Calculated properties

TaNb5As2P4 (P1), neutral Ta vacancy, 48-atom cell by DFT (r2SCAN) => calculated E_gap (HOMO-LUMO) 0.000 eV
W2TiMoSi4 (Pmm2, No. 25), In substitutional on Si (next to 4 Mo, 6 Si and 2 W), 1 in 16 by DFT (r2SCAN) (remark: doubtful) => unit-cell parameter c 10.07 Å
Th5Pb4 (P63/mcm, No. 193), Sb substitutional on Pb (9-fold site), 1 in 16 by DFT (PBEsol) => substitution energy E_sub -1.19 eV
K2PuCl6 (C2/m, No. 12), (001) facet, 12.0 Å film by HISS => calculated bandgap 4.14 eV
Rb2KAt3 (P-3m1, No. 164), (11-20) facet, 5.2 Å film by hybrid DFT (HSE06) => avg. NN distance rNN 3.558 Å, slab thickness between the outermost nuclei 2.777 Å, separation of the closest pair of atoms 3.486 Å
La2Ni2GeSi (P-6m2, No. 187), neutral vacancy on the Si sublattice, 24-atom cell by hybrid DFT (HSE06) => DOS within ~0.4 eV of EF 0.624 states/eV per atom
scandium(III) selenide (Sc2Se3) (C2/m, No. 12), Cl substitutional on Se (site 1 of 2), 1 in 18 by DFT (r2SCAN) => length of lattice vector a 6.663 Å, lattice parameter b 11.52 Å, unit-cell parameter c 6.659 Å, ⟨d⟩ from the doped site to its 4 NNs 2.765 Å, change in cell volume per atom -0.838 %
LiAg3Br4 (I-42m, No. 121), Cd substitutional on Li, 1 in 4 by DFT (PBEsol) => calculated largest eigenvalue gap in the neighborhood of the Fermi level 1.210 eV, calculated E_gap (HOMO-LUMO) 0.000 eV
YMoN3 (C2/c, No. 15) by WC (remark: doubtful: it includes the strain energy of another functional's geometry) => formation energy from the elements -1.02 eV/atom
CoO8Cl2 (R-3, No. 148) by r2SCAN+rVV10 => largest on-site spin moment 2.661 μB
Ca8PdAu5 (I-4, No. 82) by DFT (PBEsol) => DOS within ~0.4 eV of EF 0.513 states/eV per atom
SrLaAgIn (F-43m), (110) surface, 5.5 Å film by vdW-DF => DOS within ~0.2 eV of EF 0.946 states/eV per atom
Pd2Ag7 (P-31m), In substituting for Ag (next to 10 Ag and 2 Pd), 1 in 21 by PET-OMat-S (machine-learned potential) => substitution energy E_sub -0.42 eV
SrTiIr (P4/nmm, No. 129), (100) facet, 6.4 Å film by DFT (r2SCAN) => surface formation energy 1.24 J/m^2
La5FeAg2, (010) slab, about 12 Å thick (on the ordered crystal's own axes) by HSE12s => work function φ 3.01 eV
Nb4ZnC2P (P-6m2, No. 187), Au substitutional on Zn, 1 in 4 by r2SCAN+D3(BJ)-ATM => substitution energy E_sub -0.20 eV